Simulation summary

When the gas-phase addition reaction of VOCl3 with CH3OH giving V(CH3O)(OH)Cl3 is calculated with ωB97X-D3(BJ), the Hirshfeld charge of the vanadium atom in the product is 0.46 e.